Simulation summary

PBE predicts that NaTlZn2F6 (space group Pmm2) (at 5 GPa) has a volume per atom of 13 A^3/atom.
PBE+D3(BJ) predicts that TiPtTe4 (space group P2/m) has a net magnetic moment μ of 0.0 μ_B/atom.
HSE06 predicts that CaScBiTe2Se2 (space group P2/m) (on the lattice of CaYScTe2Se2) has a computed energy gap of 1.2 eV.
optB88-vdW predicts that PbCd3Se4 (space group R3m) has an electron band mass of 0.18 m_0.
rev-vdW-DF2 gives Hf2SSe2Te (space group P3m1) (on the lattice of Mo2SSe2Te) a mean nearest-neighbour distance of 2.618 Å and an average distance from the Hf site to its 6 nearest neighbors of 2.661 Å.
PBE gives Ti3CN2 (space group P-3m1) (+0.5% biaxial strain in the (11-20) plane) (remark: doubtful: the k-mesh, or the interpolation on it, may be too coarse) a density of states N(E) averaged over approximately EF ± 0.2 eV of 0.396 states/eV per atom.
PBE gives SnCoO2 (space group Pmmm) a calculated density of 6.825 g/cm3, a mean nearest-neighbour distance of 2.273 Å, an a-axis lattice constant of 3.278 Å, a unit cell dimension b of 3.422 Å, a c of 4.547 Å and an average distance from the Sn site to its 6 nearest neighbors of 2.337 Å.
PBEsol predicts that SrCdO2 (space group P4/mmm) (on the lattice of SrFeO2) has a mean nearest-neighbour distance of 2.092 Å and an average distance from the Cd site to its 4 nearest neighbors of 1.925 Å.
vdW-DF-C09 predicts that RuCoNi (space group C2/m) has a density of states N(E) averaged over approximately EF ± 0.2 eV of 1.455 states/eV per atom, a spin polarization around the Fermi energy of -17.44 % and a maximum local spin moment of 1.398 Bohr magnetons.
RPBE predicts that InGa3B4O12 (space group R32) (remark: doubtful) has a hole conductivity effective mass (directional harmonic mean) of 3.703 m_0.
rev-vdW-DF2 predicts that SnReS4 (space group P3m1) has a net magnetic moment μ of 0.1 μ_B/atom.
HSE06@PBE gives Rb2KInF6 (space group Fm-3m) a computed energy gap of 7.5 eV.
PBEsol gives PbSiGe2 (space group R3m) (+1.6% uniaxial strain along [0001]) a density of states N(E) averaged over approximately EF ± 0.2 eV of 0.166 states/eV per atom, a mean Fermi velocity ⟨vF⟩ of 6.365 10⁵ m/s, a ΔE vs. the undeformed cell of 1.852 meV atom⁻¹ and a σ_uniaxial (tensile > 0) of 1.336 GPa.
SevenNet-0 (machine-learned potential) predicts that ordered In0.5Ga0.5N (space group P-4m2) (-2% biaxial strain in the (001) plane) has a ΔE vs. the undeformed cell of 6.171 meV atom⁻¹ and an average of the two in-plane principal stresses (tension taken as positive) of -3.595 GPa.
mBJ gives Al6PAs4Sb (space group R3) an electron band mass of 0.20 m_0.
GLLB-SC predicts that ordered Ga0.5Al0.5Sb (space group R3m) has a computed energy gap of 0.5 eV.